Calculated properties

rhombohedral In5Cl9 (R-3c), +2.4% biaxial strain in the (0001) plane, other dimensions held by HSE06 => computed lowest direct bandgap 3.770 eV
V2MoO8, two-dimensional crystal by LDA => computed lowest direct bandgap 1.703 eV
rhombohedral ScBi2AlO6 (R3), +3% biaxial strain in the (0001) plane by HSE06 => computed lowest direct bandgap 4.328 eV
tetragonal ordered PbZr0.5Ti0.5O3 (P4mm) by HSE06 => computed lowest direct bandgap 3.421 eV
tetragonal ordered AlP0.8As0.2 (I-4) by HSE06 => computed lowest direct bandgap 2.675 eV
tetragonal SnPbSi2Ge4 (I-4) by HSE06 => computed lowest direct bandgap 0.616 eV
ordered SnTe0.75Se0.25, two-dimensional crystal by HSEsol => computed lowest direct bandgap 1.142 eV
tetragonal ScYAl2N4 (P4/mmm) by LDA => computed lowest direct bandgap 0.317 eV